Computed values

amorphous Al0.9Ta0.1O1.16N0.29 on monolayer WS2 / DFT (r2SCAN) (remark: a learned potential made the glass; this method failed its lab check) / density ρ of the insulating film: 3.851 g cm⁻³ / high-frequency dielectric constant of the insulator: 3.274
a-Ti0.8Nd0.2O1.9 on top of GaP / DFT (r2SCAN) (remark: a learned potential made the glass; this method failed its lab check) / density ρ of the insulating film: 4.117 g cm⁻³ / high-frequency dielectric constant of the insulator: 4.472
a-Nb2O5 on top of single-layer MoS2 / DFT (r2SCAN) (remark: a learned potential made the glass; this method failed its lab check) / density ρ of the insulating film: 3.874 g cm⁻³ / high-frequency dielectric constant of the insulator: 4.144
a-Al0.7Ta0.3O1.8 on top of SiGe3 / DFT (r2SCAN) (remark: a learned potential made the glass; this method failed its lab check) / density ρ of the insulating film: 4.653 g cm⁻³ / high-frequency dielectric constant of the insulator: 3.093
a-Sr0.6Sc0.4O1.2 on top of 4H-SiC / DFT (r2SCAN) (remark: a learned potential made the glass) / density ρ of the insulating film: 4.047 g cm⁻³ / high-frequency dielectric constant of the insulator: 3.456
amorphous Sc0.8Pr0.2O1.5 on GaN / DFT (r2SCAN) (remark: a learned potential made the glass) / density ρ of the insulating film: 4.355 g cm⁻³ / high-frequency dielectric constant of the insulator: 4.126
a-AlO1.29N0.14 on top of InP / DFT (r2SCAN) (remark: a learned potential made the glass; this method failed its lab check) / density ρ of the insulating film: 3.122 g cm⁻³ / high-frequency dielectric constant of the insulator: 2.936
amorphous SrO on InAs / DFT (r2SCAN) (remark: a learned potential made the glass; this method failed its lab check) / density ρ of the insulating film: 4.264 g cm⁻³ / high-frequency dielectric constant of the insulator: 3.365
a-Sc0.9Lu0.1O1.5 on top of GaN / DFT (r2SCAN) (remark: a learned potential made the glass) / density ρ of the insulating film: 4.330 g cm⁻³ / high-frequency dielectric constant of the insulator: 4.154
a-Ba2Sc2O5 on top of SiGe3 / DFT (r2SCAN) (remark: a learned potential made the glass; this method failed its lab check) / density ρ of the insulating film: 4.424 g cm⁻³ / high-frequency dielectric constant of the insulator: 3.556
a-Ti0.7Ta0.3O1.56N0.39 on top of 4H-SiC / DFT (r2SCAN) (remark: a learned potential made the glass) / density ρ of the insulating film: 4.847 g cm⁻³ / high-frequency dielectric constant of the insulator: 5.199
amorphous Ti0.9Hf0.1O2 on monolayer MoS2 / DFT (r2SCAN) (remark: a learned potential made the glass; this method failed its lab check) / density ρ of the insulating film: 3.774 g cm⁻³ / high-frequency dielectric constant of the insulator: 4.511
a-BaO on top of SiGe3 / DFT (r2SCAN) (remark: a learned potential made the glass; this method failed its lab check) / density ρ of the insulating film: 5.281 g cm⁻³ / high-frequency dielectric constant of the insulator: 3.736
a-Sc0.9Si0.1O1.55 on top of GaN / DFT (r2SCAN) (remark: a learned potential made the glass) / density ρ of the insulating film: 3.573 g cm⁻³ / high-frequency dielectric constant of the insulator: 3.965
a-Ti0.8Ta0.2O2.1 on top of InSb / DFT (r2SCAN) (remark: a learned potential made the glass; this method failed its lab check) / density ρ of the insulating film: 3.971 g cm⁻³ / high-frequency dielectric constant of the insulator: 4.258
a-Al0.9Hf0.1O1.55 on top of GaN / DFT (r2SCAN) (remark: a learned potential made the glass) / density ρ of the insulating film: 3.883 g cm⁻³ / high-frequency dielectric constant of the insulator: 2.891